Computed values

## MgAg2SiS4 in I-42m, at 1 GPa
RS-DDH+SOC results
calculated bandgap: 2.95 eV

## Pb₂Zn₂Se₃Te in R3m
DFT-r2SCAN results
average volume per atom: 31.5 Å³ per atom

## orthorhombic barium titanate, +4.5% shear strain between [010] and [001]
DFT-r2SCAN results
strain energy E_s: 1.652 meV per atom
τ: 0.619 GPa

## YFI₂ in P6₃/mmc, -3% biaxial strain in the (11-20) plane
HSE06+D3 results
calculated E_g (direct): 3.438 eV
strain energy E_s: 8.280 meV per atom
half-trace of the in-plane stress tensor (compression negative): -1.602 GPa